Ge(111), with one H on each top Ge atom, etch step (*Ge)GeHF2 + HF(g) + H2O(g) → *GeH + GeHF3(g) + H2O(g) (HF breaking the last Ge-Ge back bond, with H2O as the proton's relay), 1.25 nm² cell | HSE06-D3(BJ)//r2SCAN+rVV10 (remark: r2SCAN+rVV10 missed its lab check on barriers; a lower path may exist) | activation energy E$_{a}$ with respect to the adsorbed reactant state 1.88 eV | TS energy relative to isolated reactants 1.04 eV | backward barrier from the surface-bound products 1.21 eV
Si(110) surface with each topmost Si atom bonded to one F atom, etch step (*Si)(*SiF)SiF2 + H2O(g) → (*Si)SiF2(OH) + *SiHF (H2O breaking the Si-Si chain bond; once the site has reacted with 1 F2), 1.25 nm² surface cell | HSE06-D3(BJ)//r2SCAN+rVV10 with a CCSD(T) cluster correction (remark: r2SCAN+rVV10 missed its lab check on barriers) | activation energy E$_{a}$ with respect to the adsorbed reactant state 1.82 eV | TS energy relative to isolated reactants 1.43 eV | reverse barrier 2.29 eV
(101) surface of α-cristobalite SiO$_{2}$ with 4.9 Q³ silanols per nm², reaction O-AlMe(OiPr)* + N2O → O-Al(OMe)(OiPr)* + N2 (oxidant's insertion; following O-H* + AlMe2(OiPr) → O-AlMe(OiPr)* + CH4; the grafted Al is bonded to one O and one OH of the surface), 1.63 nm² supercell | HSE06-D3(BJ)//r2SCAN+rVV10 (remark: not checked against measurements) | reaction barrier with respect to the adsorbed initial state 2.07 eV | TS energy relative to isolated reactants 1.79 eV | backward activation energy from the adsorbed product complex 5.13 eV | overall kinetic barrier (largest E$_{later}$ − E$_{earlier}$ over all pairs of states, counting desorption) 2.07 eV
β-Si$_{3}$N$_{4}$ (0001) surface with NH$_{2}$ and NH densities of 6.0 and 6.0 nm⁻², respectively, reaction N-H* + Sb(OEt)3 → N-Sb(OEt)2* + EtOH (first ligand exchange), 1.50 nm² surface cell | rev-vdW-DF2//r2SCAN+rVV10 (remark: r2SCAN+rVV10 missed its lab check on barriers) | energy barrier measured from the adsorbed state 0.84 eV | E$_{TS}$ relative to separated reactants -0.01 eV | backward barrier from the adsorbed products 0.69 eV | overall kinetic barrier for reaction and desorption (largest cumulative climb between any state and a later one) 0.84 eV